{"formula": "the reactant complex of the gas-phase oxidative addition Ir(acac)(CO) + H2 → IrH2(acac)(CO)", "case": "singlet; acac: acetylacetonate", "xc": "ωB97M-V//ωB97X-D3(BJ)", "remark": "not checked against measurements", "enthalpy at 298 K relative to the separated reactants [kJ/mol]": -1.6}
{"formula": "the gas-phase dissociation SiI(NMe2)3⁻ → SiI(NMe2)2⁻ + NMe2", "xc": "ωB97M-V//ωB97X-D3(BJ)", "remark": "not checked against measurements; the ion is at best metastable; a dipole-bound anion wouldn't show in this basis", "dissociation energy at 0 K [eV]": 1.75}
{"formula": "gas-phase abstraction Ru(C2H5)Cp(CO)2 + NH2 → Ru(CH3CH)Cp(CO)2 + NH3", "xc": "ωB97M-V//ωB97X-D3(BJ)", "remark": "this method missed its lab check on activation energies", "activation enthalpy at 298 K (from separated reactants, doublet path) [kJ/mol]": 8.3}
{"formula": "La,Si-codoped polar orthorhombic (Pca2_1) HfO2 with La on 6.25% and Si on 3.12% of the cation sites and compensating vacancies on 1.56% of the O sites", "case": "σ = 0, Hf29La2SiO63 SQS (one configuration), monodomain, direction 1 = longest axis, direction 3 = +P defined from the fluorite structure", "xc": "PBEsol", "remark": "not checked against measurements; a more distorted form of the stress-free polar phase is lower", "elastic constant C44 [GPa]": 78, "elastic constant C55 [GPa]": 70, "elastic constant C66 [GPa]": 105}
{"formula": "ZnGaInO4", "sg": "P2/m", "case": "silicon atom occupying a gallium lattice site neighboring a zinc-site vacancy, Ga and Zn ordered in rows, charge 0, spin 1/2, about C1 symmetry, nucleus: In with 6 O at 2.10 to 2.28 Å, 4.59 Å from the atom with the most spin", "xc": "HSE06", "remark": "this charge is never the stable one; the isotropic part lacks core polarization", "isotropic ¹¹⁵In hyperfine coupling a [MHz]": -13.8, "axial ¹¹⁵In hyperfine coupling b (A∥ = a + 2b) [MHz]": 0.43}
{"formula": "gas-phase dissociation Ni(CO)(CNMe) → Ni(CNMe) + CO", "case": "CNMe: methyl isocyanide", "xc": "PBE0-D3(BJ)//ωB97X-D3(BJ)", "remark": "not checked against measurements", "bond dissociation energy at 0 K [eV]": 2.19}
{"formula": "Pd_6 cluster supported on a WSe2 monolayer", "case": "lowest-energy structure found, unreacted with the surface", "xc": "r²SCAN+rVV10", "remark": "this method missed its lab check", "binding energy per atom against isolated adatoms (positive if bound) [eV]": 0.49, "energy to detach one atom as an isolated adatom [eV]": 0.78, "binding energy per atom against free atoms (positive if bound) [eV]": 2.74, "energy to split into adsorbed clusters of 4 and 2 atoms [eV]": 1.42, "energy to split into adsorbed clusters of 3 and 3 atoms [eV]": 1.54}
{"formula": "gas-phase reaction Al(CH3CH(CH2)CH3)2(N(CH3)2) → Al(CH3CH(CH2)CH2)(CH3CH(CH2)CH3) + HN(CH3)2", "xc": "r²SCAN+rVV10//PBE0-D3(BJ)", "remark": "the same calculation in ωB97M-V missed its lab check on main-group barriers; the saddle lies below the separated products", "activation enthalpy at 298 K (one step) [kJ/mol]": 148.2}